Simulation summary

| Crystal | Case | Functional | Remark | Bader charge on Ge at the site of attack [e] | Bader charge of the leaving sulfur [e] | Bader charge on the attacking H atom of the molecule [e] | Bader charge on the transferred H atom [e] |
|---|---|---|---|---|---|---|---|
| GeS2 with an amorphous structure | reaction Ge-S + H2 → Ge-H + H-S of one molecule with one Ge-S bond, TS for attack on Ge with 4 S ligands, at one bond of length 2.25 Å selected for a low transition state, leaving S attached to 2 Ge at 104° relative to the bond | r2SCAN+rVV10 | a learned potential made the glass; other bonds change too; the highest of 2 saddles; a higher saddle may lie on the way | 1.38 | -0.72 | -0.10 | 0.10 |